First-principles data

r2SCAN on r2SCAN+rVV10 geometries gives an N atom (in C2H8N, which has no bond to the surface; bonded to 2 H and 2 C; donating 2 H bonds to O) of reacted HNMe2 (turned into C2H8N (with H from the slab, with no bond to the surface)) on α-quartz SiO2(10-10) with 7.6 vicinal silanols per nm² (coverage 0.76 per nm²) (remark: other products may be lower) a Bader charge of N (ground state) of -1.25 e, a Bader charge of N (with the core hole, counting its charge) of -1.23 e and an adsorbate's gain of Bader electrons with the core hole (which overstates the charge transfer) of 0.14.

DFT-r2SCAN gives Sn on Hf's site next to interstitial Cu in monoclinic HfO2 [P21/c] (in its lowest form at each charge) (remark: not checked against measurements) a relaxation volume (charge -1, Fermi level at the valence band top) of 19.4 Å³, a relaxation volume (charge -1, Fermi level at the conduction band bottom) of 18.5 Å³, a slope of the formation energy with tensile biaxial strain in the (001) plane (charge -1, Fermi level at the valence band top) of -340 meV/% and a slope of the formation energy with tensile strain under uniaxial stress along [100] (charge -1, Fermi level at the valence band top) of -146 meV/%.